DFT results

Within r²SCAN, Ra4Zr3O10 in I4/mmm is found to have a density of 7.97 g/cm³, an energy above competing phases of 0 meV/atom and a cohesive energy of 6.42 eV/atom.
The (1 1 0) surface plane of NiPdSi2 in Pmc2_1 (sites: 1) was studied in RPA, on RPBE's structures, where its adsorption energy of H2O in the RPA equals -0.40 eV, its adsorption energy of NH3 in the RPA equals -0.94 eV and its adsorption energy of H2O less that of NH3 in the RPA equals 0.54 eV.